First-principles data

Compound, Symmetry, Functional, Result
Nb6AlSc4MnO24, "P-1, no. 2", r2SCAN, volume per atom 11 Å^3/atom
InLiSe, "R-3m, no. 166", r2SCAN+rVV10, G-modulus 19 GPa; Young's modulus 48 GPa